First-principles data

HSE06+D3 predicts that BaSn3S4 (Pm) has a cell volume per atom of 25.0 Å³ per atom. r²SCAN gives Mn2Ni (I4/mmm) (elements: metals) a lowest E_f (antisite pair) of 0.80 eV. r²SCAN gives cubic NiRh₃ (Pm-3m) (spin polarisation off) a calculated energy band gap of 0.00 eV. HSE gives Zr3MoN6 (Cmc21) a calculated direct band gap of 2.74 eV and a calculated energy gap including spin-orbit interaction of 2.45 eV. r²SCAN predicts that triclinic Ba₂FeZr₃F₂₀ (P1) has a crystal density of 3.89 g/cm^3, an energy above the lowest-energy combination of other phases of 42 meV/atom and an energy of cohesion of 5.41 eV/atom. r²SCAN gives orthorhombic Pd₄Ag₃ (Immm) a DFT-r2SCAN adsorption energy of atomic hydrogen of -0.59 eV. r²SCAN predicts that magnesium dissolved at low concentration in tetragonal Hf₄ZrC₅ (I4/m) has a solution enthalpy ΔH_sol of magnesium of 2.43 eV, a magnesium solution energy E_sol at saturation of 2.43 eV and a Mg solute misfit volume ΔV of -1.0 Å³. r²SCAN gives an orthorhombic Hf₄Re₃Al(010) slab (Pmmm) a surface formation energy of 2.48 J/m2.